Formula & Case & Functional & Remark & Defect-induced C 1s core-level binding-energy shift without final-state effects, for an individual atom 0.4 Å from the defect centre [eV] & Defect-induced O 1s core-level binding-energy shift without final-state effects, for an individual atom 1.4 Å from the defect centre [eV] & Defect-induced C 1s core-level binding-energy shift without final-state effects, for an individual atom 1.6 Å from the defect centre [eV] & Defect-induced C 1s core-level binding-energy shift without final-state effects, for an individual atom 1.8 Å from the defect centre [eV] & Defect-induced O 1s core-level binding-energy shift without final-state effects, for an individual atom 2.4 Å from the defect centre [eV] & Defect-induced Si 2p core-level binding-energy shift without final-state effects, for an individual atom 2.8 Å from the defect centre [eV] \\
\hline
SiO2 on 4H-SiC(11-20) & Si vacancy (charge +1; spin moment 1 μB; 0.7 Å into the 4H-SiC from the interface; nearest its centre are C at 0.4 Å, O at 1.4 Å and C at 1.6 Å) in a stack & PBEsol on HSE06 geometries & atoms' shifts narrowly missed their lab check; one small model of the interface; includes a wider rearrangement of the stack; atoms move off their sites & 1.79 & 1.02 & 1.23 & 1.07 & 0.27 & 0.47 \\